First-principles data

TiAg4Te4 (space group No. 121), -4.5% biaxial (110) strain at constant perpendicular cell length by PBEsol (remark: doubtful) => mean electronic relative permittivity 12.19, long-wavelength refractive index (mean over directions) 3.491
Zn6S2Te3Se (space group No. 1) by PBEsol (remark: doubtful) => mean electronic relative permittivity 7.994, long-wavelength refractive index (mean over directions) 2.827
RhGaF6 (space group No. 148), constrained to the InRhF6 lattice by PBEsol (remark: doubtful) => mean electronic relative permittivity 3.536, long-wavelength refractive index (mean over directions) 1.881
InRb2CsBr3Cl (space group No. 6), (001) plane strained biaxially by -0.8% by r2SCAN => mean electronic relative permittivity 2.850, long-wavelength refractive index (mean over directions) 1.688
RhAgRbKF6 (space group No. 216) by r2SCAN+D3(BJ) => mean electronic relative permittivity 3.210, long-wavelength refractive index (mean over directions) 1.792, birefringence (extraordinary less ordinary index) 0.000
Al3In2N5 (space group No. 160) by PBEsol (remark: doubtful) => mean electronic relative permittivity 6.031, long-wavelength refractive index (mean over directions) 2.456
YSeF (space group P4/nmm) by PBEsol (remark: doubtful) => mean electronic relative permittivity 7.249, long-wavelength refractive index (mean over directions) 2.692
thortveitite-type Sc2Ge2O7, (100) plane strained biaxially by -1.5% by r2SCAN+D3(BJ)-ATM => mean electronic relative permittivity 3.587, long-wavelength refractive index (mean over directions) 1.894 [experiment: unstrained Sc2Ge2O7 (C2/m): refractive index 1.847]
SrAg6F8 (space group R-3), +3% uniaxial strain along [1-100] by PBEsol (remark: doubtful) => mean electronic relative permittivity 4.151, long-wavelength refractive index (mean over directions) 2.038
monoclinic Cu2SiS3, under uniaxial strain of +3.6% in the [001] direction, other dimensions fixed by PBEsol (remark: doubtful) => mean electronic relative permittivity 9.861, long-wavelength refractive index (mean over directions) 3.140
Sn2SrBaN4 (space group No. 82), uniaxial strain ε = -0.5% along [110] by PBEsol (remark: doubtful) => mean electronic relative permittivity 6.803, long-wavelength refractive index (mean over directions) 2.608
GaIn3Sc3N7 (space group No. 160), (0001) plane strained biaxially by -1% by PBEsol (remark: doubtful) => mean electronic relative permittivity 10.17, long-wavelength refractive index (mean over directions) 3.188
SnTlYI6 (space group No. 149), constrained to the YTlGeI6 lattice by PBEsol => mean electronic relative permittivity 5.802, long-wavelength refractive index (mean over directions) 2.409
LiNbO3-type SnZnO3 (space group No. 161), (11-20) plane strained biaxially by +2% by PBEsol (remark: doubtful) => mean electronic relative permittivity 5.085, long-wavelength refractive index (mean over directions) 2.255
AuS2Br (space group C2221) by r2SCAN+D4 (remark: doubtful) => mean electronic relative permittivity 7.658, long-wavelength refractive index (mean over directions) 2.767
ZnMg3Cd2S6 (space group No. 8) by PBEsol => mean electronic relative permittivity 5.074, long-wavelength refractive index (mean over directions) 2.252
BeAg2SiS4 (space group I-4) by r2SCAN => mean electronic relative permittivity 5.856, long-wavelength refractive index (mean over directions) 2.420, birefringence (extraordinary less ordinary index) -0.101
RhSrKH6 (space group No. 216), (110) plane strained biaxially by +2% by HLE16 => mean electronic relative permittivity 3.156, long-wavelength refractive index (mean over directions) 1.776
AgBr (space group P42/mnm) by PBEsol (remark: doubtful) => mean electronic relative permittivity 4.617, long-wavelength refractive index (mean over directions) 2.149 [experiment: AgBr (Fm-3m): electronic permittivity 4.62 (298 K), refractive index 2.2 (mid-IR optics)]
CdNa2GeSe4 (space group No. 82) by PBEsol => mean electronic relative permittivity 5.579, long-wavelength refractive index (mean over directions) 2.362, birefringence (extraordinary less ordinary index) 0.027
Sn3Cd2O8 (space group No. 12), external pressure of 1.5 GPa by PBEsol (remark: doubtful) => mean electronic relative permittivity 4.459, long-wavelength refractive index (mean over directions) 2.112
In6Cd4O12Te (space group No. 217) by r2SCAN+D3(BJ)-ATM => mean electronic relative permittivity 4.241, long-wavelength refractive index (mean over directions) 2.059, birefringence (extraordinary less ordinary index) 0.000
NbOsBi (space group F-43m) by PBEsol (remark: doubtful) => mean electronic relative permittivity 25.35, mean lattice thermal conductivity at 300 K 13.27 W/(m K), mean lattice thermal conductivity at 300 K with a single isotope of each element 13.32 W/(m K), long-wavelength refractive index (mean over directions) 5.035
InLaO3 (space group No. 167) by PBEsol => mean electronic relative permittivity 4.914, long-wavelength refractive index (mean over directions) 2.217, birefringence (extraordinary less ordinary index) -0.126
RbKI2BrCl (space group No. 1) by r2SCAN => mean electronic relative permittivity 3.176, long-wavelength refractive index (mean over directions) 1.782
ScKSeTe (space group No. 160) by r2SCAN+D3(BJ)-ATM => mean electronic relative permittivity 6.626, long-wavelength refractive index (mean over directions) 2.574
LuYGe2O7 (space group No. 5) by r2SCAN (remark: doubtful: the cells may differ in a second way, such as a distortion that only some of them made, so their differences needn't come from the stated change) => mean electronic relative permittivity 3.319
HgKRbSe (space group No. 119) by PBEsol => mean electronic relative permittivity 6.525, long-wavelength refractive index (mean over directions) 2.554, birefringence (extraordinary less ordinary index) -0.001
SnMgO3 (space group No. 11) by AK13 => mean electronic relative permittivity 2.963, long-wavelength refractive index (mean over directions) 1.721
Na3AuO (space group Pm-3m) by PBEsol (remark: doubtful) => mean electronic relative permittivity 6.458, mean lattice thermal conductivity at 300 K 1.931 W/(m K), mean lattice thermal conductivity at 300 K with a single isotope of each element 1.932 W/(m K), long-wavelength refractive index (mean over directions) 2.541
AgMgCsSe2 (space group No. 67) by N12 => mean electronic relative permittivity 4.770, long-wavelength refractive index (mean over directions) 2.184
Ta2BaO6 (space group No. 162), +3% biaxial (11-20) strain at constant perpendicular cell length by PBEsol => mean electronic relative permittivity 3.923, long-wavelength refractive index (mean over directions) 1.981